formula & system & method & result \\
\hline
the third transition state in the aqueous cleavage of the In-O bond of In(OH)2(H2O)-OIn(OH)2(H2O) (a cluster model of In2O3) by H2O2 (keeping its O-O bond) & 3 further explicit waters, etchant at 1 mol/L, a path on which the metal first binds the new group; at this point: In-O breaks & ωB97M-V/SMD//B3LYP-D4 & bond order (Wiberg) of the In–O linkage to the departing fragment 0.08; IAO partial charge of the central In 1.59 e; IAO partial charge of the leaving oxygen atom -0.92 e \\
third transition state in the aqueous cleavage of the In-O bond of In(OH)2(H2O)-OSn(OH)3 (a cluster model of an oxide of In, Ga, Zn or Sn, such as IGZO or ITO) by HF2⁻ & 3 further explicit waters, etchant at 1 mol/L, a path on which the metal first binds the new group; at this point: In-O breaks & ωB97M-V/SMD//B3LYP-D4 & bond order (Wiberg) of the In–O linkage to the departing fragment 0.06; IAO partial charge of the central In 1.63 e; IAO partial charge of the leaving oxygen atom -0.89 e \\
the second transition state in the aqueous cleavage of the In-O bond of In(OH)2(H2O)-OIn(OH)2(H2O) (a cluster model of In2O3) by HBr & 3 further explicit waters, etchant at 1 mol/L, its parts already together, a path on which the metal first binds the new group; at this point: In-O breaks & ωB97M-V/SMD//B3LYP-D4 & bond order (Wiberg) of the In–O linkage to the departing fragment 0.08; IAO partial charge of the central In 1.40 e; IAO partial charge of the leaving oxygen atom -0.91 e \\
the transition state in the aqueous cleavage of the In-O bond of InF2(H2O)-OIn(OH)2(H2O) (a cluster model of In2O3) by OH⁻ & 3 further explicit waters, etchant at 1 mol/L, hydrolysis; at this point: In-O breaks & ωB97M-V/SMD//B3LYP-D4 & bond order (Wiberg) of the In–O linkage to the departing fragment 0.07; IAO partial charge of the central In 1.64 e; IAO partial charge of the leaving oxygen atom -0.92 e \\
second transition state for In–O bond cleavage in InF2(H2O)-OIn(OH)2(H2O) (In2O3 cluster model) by HF in aqueous solution & 3 further explicit waters, etchant at 1 mol/L, a path on which the metal first binds the new group; at this point: In-O breaks and H transfer & ωB97M-V/SMD//B3LYP-D4 & bond order (Wiberg) of the In–O linkage to the departing fragment 0.07; IAO partial charge of the central In 1.67 e; IAO partial charge of the leaving oxygen atom -0.90 e \\
In(OH)F(H2O)-OIn(OH)2(H2O) in an aqueous medium & before any attack on the bond shown by the dash, its lowest tautomer has a proton moved & ωB97M-V/SMD//B3LYP-D4 & bond order (Wiberg) of the In–O linkage to the departing fragment 0.41; IAO partial charge of the central In 1.70 e; IAO partial charge of the leaving oxygen atom -0.91 e; HOMO level -10.816 eV; LUMO energy (may be a diffuse state) -0.201 eV \\
first transition state in the aqueous cleavage of the In-O bond of In(OH)2(H2O)-OSn(OH)3 (a cluster model of an oxide of In, Ga, Zn or Sn, such as IGZO or ITO) by F⁻ & 3 further explicit waters, etchant at 1 mol/L, a path on which the metal first binds the new group; at this point: In-F forms & ωB97M-V/SMD//B3LYP-D4 & bond order (Wiberg) of the In–O linkage to the departing fragment 0.38; IAO partial charge of the central In 1.61 e; IAO partial charge of the leaving oxygen atom -0.88 e; Wiberg bond order (WBO) of the forming indium–fluorine bond 0.07 \\
first transition state in the aqueous cleavage of the In-O bond of In(OH)2(H2O)-OZn(OH)(H2O)2 (a cluster model of an oxide of In, Ga, Zn or Sn, such as IGZO or ITO) by H2O2 (keeping its O-O bond) & 3 further explicit waters, etchant at 1 mol/L, a path on which the metal first binds the new group; at this point: In-O forms & ωB97M-V/SMD//B3LYP-D4 & bond order (Wiberg) of the In–O linkage to the departing fragment 0.41; IAO partial charge of the central In 1.58 e; IAO partial charge of the leaving oxygen atom -1.00 e; Wiberg bond order (WBO) of the forming indium–oxygen bond 0.08 \\
the transition state in the aqueous cleavage of the In-O bond of In(OH)2(H2O)-OSi(OH)3 (a cluster model of a silicate of In) by acid hydrolysis with H3O⁺ & 3 further explicit waters, etchant at 1 mol/L, hydrolysis; at this point: In-O breaks & ωB97M-V/SMD//B3LYP-D4 & bond order (Wiberg) of the In–O linkage to the departing fragment 0.11; IAO partial charge of the central In 1.62 e; IAO partial charge of the leaving oxygen atom -0.89 e \\
second intermediate in the aqueous cleavage of the In-O bond of [In(OH)3-OSi(OH)3]⁻ (a cluster model of a silicate of In) by HF with H3O⁺ & 3 further explicit waters, etchant at 1 mol/L, its parts already together, a path on which the metal first binds the new group; at this point: with the bond whole and a new group other than water on the metal & ωB97M-V/SMD//B3LYP-D4 & bond order (Wiberg) of the In–O linkage to the departing fragment 0.22; IAO partial charge of the central In 1.60 e; IAO partial charge of the leaving oxygen atom -0.88 e; new-bond In–F Wiberg index 0.43 \\
second intermediate in the aqueous cleavage of the In-O bond of [In(OH)3-OSi(OH)3]⁻ (a cluster model of a silicate of In) by H2O2 (keeping its O-O bond) & 3 further explicit waters, etchant at 1 mol/L, a path on which the metal first binds the new group; at this point: with the bond whole and a new group other than water on the metal & ωB97M-V/SMD//B3LYP-D4 & bond order (Wiberg) of the In–O linkage to the departing fragment 0.23; IAO partial charge of the central In 1.56 e; IAO partial charge of the leaving oxygen atom -0.89 e \\
the first intermediate in the aqueous cleavage of the In-O bond of In(OH)2(H2O)-OIn(OH)2(H2O) (a cluster model of In2O3) by H2O2 (keeping its O-O bond) & 3 further explicit waters, etchant at 1 mol/L, a path on which the metal first binds the new group; at this point: with the bond whole and a new group other than water on the metal & ωB97M-V/SMD//B3LYP-D4 & bond order (Wiberg) of the In–O linkage to the departing fragment 0.37; IAO partial charge of the central In 1.57 e; IAO partial charge of the leaving oxygen atom -0.90 e \\
the first transition state in the aqueous cleavage of the In-O bond of In(OH)2(H2O)-OSn(OH)3 (a cluster model of an oxide of In, Ga, Zn or Sn, such as IGZO or ITO) by H2O2 (keeping its O-O bond) & 3 further explicit waters, etchant at 1 mol/L, a path on which the metal first binds the new group; at this point: In-O forms & ωB97M-V/SMD//B3LYP-D4 & bond order (Wiberg) of the In–O linkage to the departing fragment 0.38; IAO partial charge of the central In 1.59 e; IAO partial charge of the leaving oxygen atom -0.87 e; Wiberg bond order (WBO) of the forming indium–oxygen bond 0.09 \\
first intermediate in the aqueous cleavage of the In-O bond of In(OH)2(H2O)-OZn(OH)(H2O)2 (a cluster model of an oxide of In, Ga, Zn or Sn, such as IGZO or ITO) by H3PO4 & 3 further explicit waters, etchant at 1 mol/L, a path on which the metal first binds the new group; at this point: with the bond whole and a new group other than water on the metal & ωB97M-V/SMD//B3LYP-D4 & bond order (Wiberg) of the In–O linkage to the departing fragment 0.46; IAO partial charge of the central In 1.60 e; IAO partial charge of the leaving oxygen atom -1.01 e \\
the transition state in the aqueous cleavage of the In-O bond of In(OH)2(H2O)-OSn(OH)3 (a cluster model of an oxide of In, Ga, Zn or Sn, such as IGZO or ITO) by water & 3 further explicit waters, in pure water, hydrolysis; at this point: In-O breaks & ωB97M-V/SMD//B3LYP-D4 & bond order (Wiberg) of the In–O linkage to the departing fragment 0.08; IAO partial charge of the central In 1.61 e; IAO partial charge of the leaving oxygen atom -0.88 e \\
intermediate state in In-O bond cleavage by HF(aq) in In2O3 modeled as the cluster InF2(H2O)-OIn(OH)2(H2O) & 3 further explicit waters, etchant at 1 mol/L, a path on which the metal first binds the new group; at this point: with the bond whole and a new group other than water on the metal & ωB97M-V/SMD//B3LYP-D4 & bond order (Wiberg) of the In–O linkage to the departing fragment 0.37; IAO partial charge of the central In 1.65 e; IAO partial charge of the leaving oxygen atom -0.90 e \\
In(OH)2(H2O)-OZn(OH)(H2O)2 in an aqueous medium & before any attack on the bond shown by the dash, its lowest tautomer has a proton moved & ωB97M-V/SMD//B3LYP-D4 & bond order (Wiberg) of the In–O linkage to the departing fragment 0.43; IAO partial charge of the central In 1.64 e; IAO partial charge of the leaving oxygen atom -1.03 e; HOMO level -10.295 eV; LUMO energy (may be a diffuse state) 0.027 eV \\
intermediate in the aqueous cleavage of the In-O bond of In(OH)2(H2O)-OSn(OH)3 (a cluster model of an oxide of In, Ga, Zn or Sn, such as IGZO or ITO) by HCl & 3 further explicit waters, etchant at 1 mol/L, its parts already together, a path on which the metal first binds the new group; at this point: with the bond whole and a new group other than water on the metal & ωB97M-V/SMD//B3LYP-D4 & bond order (Wiberg) of the In–O linkage to the departing fragment 0.34; IAO partial charge of the central In 1.46 e; IAO partial charge of the leaving oxygen atom -0.87 e; new-bond In–Cl Wiberg index 0.63 \\
first transition state in the aqueous cleavage of the In-O bond of In(OH)2(H2O)-OSn(OH)3 (a cluster model of an oxide of In, Ga, Zn or Sn, such as IGZO or ITO) by HF & 3 further explicit waters, etchant at 1 mol/L, a path on which the metal first binds the new group; at this point: In-F forms & ωB97M-V/SMD//B3LYP-D4 & bond order (Wiberg) of the In–O linkage to the departing fragment 0.37; IAO partial charge of the central In 1.63 e; IAO partial charge of the leaving oxygen atom -0.87 e; Wiberg bond order (WBO) of the forming indium–fluorine bond 0.10 \\
transition state in the aqueous cleavage of the In-O bond of [In(OH)3-OSi(OH)3]⁻ (a cluster model of a silicate of In) by acid hydrolysis with H3O⁺ & 3 further explicit waters, etchant at 1 mol/L, hydrolysis; at this point: In-O breaks & ωB97M-V/SMD//B3LYP-D4 & bond order (Wiberg) of the In–O linkage to the departing fragment 0.06; IAO partial charge of the central In 1.64 e; IAO partial charge of the leaving oxygen atom -0.92 e \\
second transition state in the aqueous cleavage of the In-O bond of In(OH)2(H2O)-OIn(OH)2(H2O) (a cluster model of In2O3) by HO2⁻ (keeping its O-O bond) & 3 further explicit waters, etchant at 1 mol/L, a path on which the metal first binds the new group; at this point: 2 H transfers & ωB97M-V/SMD//B3LYP-D4 & bond order (Wiberg) of the In–O linkage to the departing fragment 0.36; IAO partial charge of the central In 1.55 e; IAO partial charge of the leaving oxygen atom -0.91 e \\
the first transition state in the aqueous cleavage of the In-O bond of In(OH)2(H2O)-OSi(OH)3 (a cluster model of a silicate of In) by HF & 3 further explicit waters, etchant at 1 mol/L, a path on which the metal first binds the new group; at this point: In-F forms & ωB97M-V/SMD//B3LYP-D4 & bond order (Wiberg) of the In–O linkage to the departing fragment 0.52; IAO partial charge of the central In 1.61 e; IAO partial charge of the leaving oxygen atom -1.07 e; Wiberg bond order (WBO) of the forming indium–fluorine bond 0.11 \\
first transition state in the aqueous cleavage of the In-O bond of In(OH)2(H2O)-OSn(OH)3 (a cluster model of an oxide of In, Ga, Zn or Sn, such as IGZO or ITO) by HCl & 3 further explicit waters, etchant at 1 mol/L, its parts already together, a path on which the metal first binds the new group; at this point: In-Cl forms & ωB97M-V/SMD//B3LYP-D4 & bond order (Wiberg) of the In–O linkage to the departing fragment 0.41; IAO partial charge of the central In 1.59 e; IAO partial charge of the leaving oxygen atom -0.88 e; Wiberg bond order (WBO) of the forming indium–chlorine bond 0.17 \\
second saddle point on the path by which Cl⁻ cleaves the In–O bond of the In2O3 model compound In(OH)2(H2O)-OIn(OH)2(H2O) in water & 3 further explicit waters, etchant at 1 mol/L, a path on which the metal first binds the new group; at this point: In-O breaks & ωB97M-V/SMD//B3LYP-D4 & bond order (Wiberg) of the In–O linkage to the departing fragment 0.09; IAO partial charge of the central In 1.44 e; IAO partial charge of the leaving oxygen atom -0.90 e \\